Calculated properties

Calculations on SrRhSn (P4/nmm) (+3% uniaxial strain along [110]) with PBEsol yield a density of states within about 0.2 eV of the Fermi energy of 0.840 states/eV per atom, a strain energy per atom of 4.580 meV atom⁻¹ and a uniaxial stress σ (positive in tension) of 1.458 GPa.
With HSE12s, we obtain for MoIr5 (Cmmm) (at 4 GPa) a density of states within about 0.2 eV of the Fermi energy of 0.480 states/eV per atom.
With HSE06, we obtain for Zr2InAl (P4/mmm) a density of states within about 0.2 eV of the Fermi energy of 0.506 states/eV per atom, an average electron speed at the Fermi level of 5.231 10⁵ m/s, a G_VRH of 60.92 GPa, a Young's modulus E in the Hill approximation of 153.2 GPa, a stiffness matrix element C11 of 188.4 GPa and a stiffness matrix element C12 of 65.79 GPa.
Calculations on orthorhombic ordered Ta₀.₅Nb₀.₅VN₂ (Pmm2) with LDA yield a density of states within about 0.2 eV of the Fermi energy of 0.144 states/eV per atom.